bare monoclinic HfO2(-111), surface O atom (bonded to 2 Hf, and to Mg of the adsorbate; level with the adsorbate-free surface's top heavy atom) beside intact adsorbed MgCp2, coverage 0.76 per nm²
functional: HSE06 ΔSCF on r²SCAN+rVV10 geometries
remark: its lab check passed, but had no case like this; partly dissociated, with a bond stretched by over 18%
O 1s binding energy (referenced to the vacuum level of the adsorbate-free surface, calibrated to one measured line): 534.89 eV
EB(O 1s) − EB(substrate O 1s): -0.59 eV